the gas-phase dissociation BH2(OSiMe3) → BH(OSiMe3) + H by r2SCAN-D4//ωB97X-D3(BJ) (remark: not checked against measurements) => 0 K bond dissociation energy 4.13 eV
gas-phase dissociation MeNHNH2 → CH3NNH2 + H, parent molecule: methylhydrazine by r2SCAN-D4//ωB97X-D3(BJ) (remark: not checked against measurements) => 0 K bond dissociation energy 3.06 eV
gas-phase dissociation Hnacnac → CH3NC(CH3)CHC(CH3)NH + CH3, parent molecule: N,N'-dimethyl-2,4-pentanediimine (enamine) by r2SCAN-D4//ωB97X-D3(BJ) (remark: not checked against measurements) => 0 K bond dissociation energy 2.87 eV
Ga + F dissociation channel of the isolated GaF molecule by PBE0-D3(BJ)//ωB97X-D3(BJ) (remark: not checked against measurements) => 0 K bond dissociation energy 5.83 eV
gas-phase dissociation CuCl(CNMe) → Cu(CNMe) + Cl, CNMe: methyl isocyanide by PBE0-D3(BJ)//ωB97X-D3(BJ) (remark: not checked against measurements) => 0 K bond dissociation energy 5.19 eV
reaction SiFBrI(g) → SiBrI(g) + F(g) by r2SCAN-D4//ωB97X-D3(BJ) (remark: not checked against measurements) => 0 K bond dissociation energy 4.89 eV
gas-phase dissociation RhCp(CO)2 → RhCp(CO) + CO by B2GP-PLYP-D3(BJ)//ωB97X-D3(BJ) (remark: not checked against measurements; a ground state's spin is unsure) => 0 K bond dissociation energy 2.53 eV
reaction ScF3(g) → ScF2(g) + F(g) by PBE0-D3(BJ)//ωB97X-D3(BJ) (remark: not checked against measurements) => 0 K bond dissociation energy 6.64 eV
the gas-phase dissociation Zr(SiH3)Cl3 → Zr(SiH3)Cl2 + Cl by B2GP-PLYP-D3(BJ)//ωB97X-D3(BJ) (remark: not checked against measurements) => 0 K bond dissociation energy 5.19 eV
the gas-phase dissociation SbHMe → SbMe + H by r2SCAN-D4//ωB97X-D3(BJ) (remark: not checked against measurements) => 0 K bond dissociation energy 2.59 eV
gas-phase dissociation Si(SiMe3)F2 → SiF2 + SiMe3 by PBE0-D3(BJ)//ωB97X-D3(BJ) (remark: not checked against measurements) => 0 K bond dissociation energy 1.56 eV
gas-phase dissociation Ti(NH2)(NMe2) → Ti(NMe2) + NH2 by B2GP-PLYP-D3(BJ)//ωB97X-D3(BJ) (remark: not checked against measurements; a structure keeps a stray imaginary mode; a ground state's spin is unsure) => 0 K bond dissociation energy 4.10 eV
the gas-phase dissociation PO(OMe)2 → PO(OMe) + OCH3 by PBE0-D3(BJ)//ωB97X-D3(BJ) (remark: not checked against measurements) => 0 K bond dissociation energy 1.89 eV
gas-phase dissociation TeH(NMe2) → TeH + NMe2 by r2SCAN-D4//ωB97X-D3(BJ) (remark: not checked against measurements) => 0 K bond dissociation energy 1.44 eV
the gas-phase dissociation NbF5(AsH3) → NbF5 + AsH3 by PBE0-D3(BJ)//ωB97X-D3(BJ) (remark: not checked against measurements) => 0 K bond dissociation energy 0.37 eV
gas-phase dissociation WO2(OMe) → WO2 + OCH3 by B2GP-PLYP-D3(BJ)//ωB97X-D3(BJ) (remark: not checked against measurements) => 0 K bond dissociation energy 4.98 eV